When orthorhombic intermetallic WMo (space group Cmme, no. 67) (under biaxial strain of -1% in the (010) plane) is calculated with MACE-MPA-0 (machine-learned potential) (remark: without LO-TO splitting), the highest Γ-point phonon frequency is 244 cm⁻¹.